Computed values

compound & space group & case & method & remark & substitution energy [eV] \\
\hline
Au$_{7}$In$_{3}$ & P-3c1, no. 165 & Cu replacing Au (next to 7 Au and 3 In), 1-in-42 replacement & DFT (LDA) & doubtful: it includes the strain energy of another functional's geometry & 0.23 \\
PdFeCl$_{4}$ & I-4, no. 82 & Al replacing Fe, 1-in-4 replacement & PET-OMat-S (machine-learned potential) & - & -2.48 \\
β-Ba$_{2}$TiO$_{4}$ & - & Rh replacing Ti, 1-in-4 replacement & GAM & doubtful: it includes the strain energy of another functional's geometry & 8.51 \\
Ag$_{3}$AuSe$_{2}$ & I4$_{1}$32, no. 214 & Hg replacing Au, 1-in-4 replacement & DFT-r2SCAN & doubtful & 0.76 \\
PuH$_{3}$ & P6$_{3}$/mmc, no. 194 & La replacing Pu, 1-in-6 replacement & DFT-PBEsol & - & -0.42 \\
CoOsF$_{6}$ & R-3, no. 148 & Zn replacing Co, 1-in-4 replacement & r2SCAN+rVV10 & doubtful: the run may have ended in a false, metastable or unconverged electronic or spin state & -1.43 \\
LiInP2O7 & P21 & Na substituting for Li, 1 in 6 & DFT-r2SCAN & doubtful: the cell isn't fully relaxed & 0.25 \\
YCo$_{4}$Al & P-6m2, no. 187 & Pt replacing Co (6-fold site), 1-in-24 replacement & MACE-MPA-0 (machine-learned potential) & - & -0.82 \\